Computed values

r²SCAN+rVV10 gives gallium indium tin oxide glass (In/(Ga+In+Sn) = 0.27, Sn/(Ga+In+Sn) = 0.23) (remark: a learned potential made the glass; this method failed its lab check; its conductivities tend to be low) a Allen-Feldman thermal conductivity (100 K) of 0.451 W/(m K), a Allen-Feldman thermal conductivity (150 K) of 0.603 W/(m K), a Allen-Feldman thermal conductivity (200 K) of 0.709 W/(m K), a Allen-Feldman thermal conductivity (250 K) of 0.783 W/(m K), a Allen-Feldman thermal conductivity (400 K) of 0.900 W/(m K) and a Allen-Feldman thermal conductivity (500 K) of 0.935 W/(m K).